DFT results

Compound & Space group & Case & Method & Volume [Å³ per atom] \\
\hline
Ti4SrBa5O14 & #38 & under an applied pressure of 4.5 GPa & r2SCAN meta-GGA & 14 \\
AlB2Sb3 & P63mc & - & r2SCAN+D4 & 21 \\